First-principles data

[LAK on r2SCAN geometries] amorphous In-Zn oxide (In:Zn = 1:1), In atom (bonded to 6 O; 3.26 Å from the defect) at interstitial H (charge -1; as H on metal; nearest metals Zn at 1.7 Å, In at 1.8 Å, In at 3.1 Å, Zn at 3.1 Å and In at 3.3 Å) (remark: such values missed their lab check, which had only other elements; a learned potential made the glass; usually not the lowest form at this charge; includes a lasting rearrangement of the glass): quadrupole coupling C_Q of ¹¹⁵In = -180 MHz
[HSE06 on r2SCAN geometries] In-Zn-O in the amorphous phase (In:Zn at. ratio 2:1), In atom (bonded to 5 O; to 6 O without the defect; 3.55 Å from the defect) at interstitial H (charge +1; as a hydroxyl; nearest metals In at 2.4 Å, In at 2.7 Å, In at 2.8 Å, In at 2.9 Å and In at 3.3 Å) (remark: such values missed their lab check, which had only other elements; a learned potential made the glass): quadrupole coupling C_Q of ¹¹⁵In = -233 MHz
[r²SCAN] amorphous In-Ga-Zn oxide (In:Ga:Zn = 5:1:3), In atom (neighbours O at 2.11, 2.13, 2.15, 2.29, 2.31 and 2.36 Å; nearest metal Ga at 3.02 Å; 2.77 Å from the defect) at interstitial H (charge +1; as a hydroxyl; nearest metals Zn at 2.4 Å, In at 2.7 Å, Ga at 2.8 Å, In at 2.8 Å and Zn at 3.0 Å) (remark: such values missed their lab check, which had only other elements; a learned potential made the glass): quadrupole coupling C_Q of ¹¹⁵In = 132 MHz, field-gradient asymmetry η = 0.54
[HSE06 on r2SCAN geometries] In2O3 with an amorphous structure, In atom (bonded to 6 O; 3.85 Å from the defect) at an O vacancy holding one H (charge +1; as H on metal; the missing O was bonded to 3 In; nearest metals In at 2.1 Å, In at 2.3 Å, In at 3.1 Å, In at 3.7 Å and In at 3.9 Å) (remark: such values missed their lab check, which had only other elements; a learned potential made the glass; includes a lasting rearrangement of the glass): quadrupole coupling C_Q of ¹¹⁵In = 78 MHz
[LAK on r2SCAN geometries] amorphous InGaZnO_x (In/Ga/Zn molar ratio 2/1/2), In atom (bonded to 5 O; 3.54 Å from the defect) at an O vacancy holding two H (charge +2; as one H on metal and a hydroxyl; the missing O was bonded to 1 In, 1 Ga and 2 Zn; nearest metals Zn at 1.8 Å, Zn at 2.0 Å, Ga at 2.2 Å, In at 2.9 Å and Zn at 3.3 Å) (remark: such values missed their lab check, which had only other elements; a learned potential made the glass): quadrupole coupling C_Q of ¹¹⁵In = 176 MHz
[LAK on r2SCAN geometries] amorphous InGaZnO_x (In/Ga/Zn molar ratio 4/1/1), In atom (bonded to 6 O; 3.82 Å from the defect) at an O vacancy holding one H (charge +1; as H on metal; the missing O was bonded to 4 In; nearest metals In at 2.0 Å, In at 2.1 Å, In at 2.2 Å, In at 2.8 Å and In at 3.7 Å) (remark: such values missed their lab check, which had only other elements; a learned potential made the glass): quadrupole coupling C_Q of ¹¹⁵In = 124 MHz
[r²SCAN] amorphous In-Ga-Zn oxide (In:Ga:Zn = 10:1:1), In atom (bonded to 5 O at 2.10 to 2.18 Å) (the 3rd highest in coupling of 3 such), defect-free, quenched sample 2 (remark: such values missed their lab check, which had only other elements; a learned potential made the glass): quadrupole coupling C_Q of ¹¹⁵In = 160 MHz, field-gradient asymmetry η = 0.40
[HSE06 on r2SCAN geometries] amorphous In-Zn oxide (In:Zn = 5:1), In atom (neighbours O at 2.10, 2.13, 2.25, 2.32 and 2.38 Å; nearest metal In at 3.32 Å; 4.0 Å from the defect) at an O vacancy (charge +2; the missing O was bonded to 4 In; nearest metals In at 2.1 Å, In at 2.2 Å, In at 2.3 Å, In at 2.3 Å and In at 3.4 Å) (remark: such values missed their lab check, which had only other elements; a learned potential made the glass; includes a lasting rearrangement of the glass): quadrupole coupling C_Q of ¹¹⁵In = -246 MHz, field-gradient asymmetry η = 0.61
[HSE06 on r2SCAN geometries] InGaZnO4 (amorphous, low density, 4.75 g/cm³), In atom (bonded to 4 O; to 5 O without the defect; 2.37 Å from the defect) at an O vacancy holding two H (charge +2; as one H on metal and a hydroxyl; the missing O was bonded to 2 In and 1 Ga; nearest metals Ga at 1.7 Å, In at 2.0 Å, In at 2.4 Å, Ga at 3.3 Å and Zn at 3.8 Å) (remark: such values missed their lab check, which had only other elements; a learned potential made the glass): quadrupole coupling C_Q of ¹¹⁵In = -441 MHz
[HSE06 on r2SCAN geometries] amorphous InGaZnO_x (In/Ga/Zn molar ratio 2/1/1), In atom (bonded to 5 O; 2.59 Å from the defect) at interstitial H (charge +1; as a hydroxyl; nearest metals Ga at 2.5 Å, In at 2.6 Å, In at 2.6 Å, Zn at 2.8 Å and In at 2.9 Å) (remark: such values missed their lab check, which had only other elements; a learned potential made the glass): quadrupole coupling C_Q of ¹¹⁵In = 151 MHz
[LAK on r2SCAN geometries] amorphous InGaZnO_x (In/Ga/Zn molar ratio 2/1/3), In atom (bonded to 6 O at 2.11 to 2.46 Å), quenched, defect-free, sample ID 1 (remark: such values missed their lab check, which had only other elements; a learned potential made the glass): quadrupole coupling C_Q of ¹¹⁵In = -132 MHz
[r²SCAN] amorphous InGaZnO_x (In/Ga/Zn molar ratio 4/2/3), In atom (bonded to 5 O at 2.04 to 2.17 Å), quenched, defect-free, sample ID 6 (remark: such values missed their lab check, which had only other elements; a learned potential made the glass): quadrupole coupling C_Q of ¹¹⁵In = -122 MHz, field-gradient asymmetry η = 0.37